Computed values

One HF molecule in GeS2 in the amorphous state (at one cell's lowest site, centred 3.04 Å from the nearest atom of the undisturbed glass, closest contacts H to S 2.14 Å and F to S 3.04 Å) was studied in r2SCAN on r2SCAN+rVV10 geometries (remark: not checked against measurements; a learned potential made the glass), where its E_sol (vs. free gas, < 0 if bound) equals -0.37 eV.
Ni at the Ta position in AlTa2C (P63/mmc) was studied in r2SCAN (remark: not checked against measurements), where its defect formation energy of dissolved Ni, chemical potentials fixed by bulk Ni and bulk Ta equals 2.28 eV.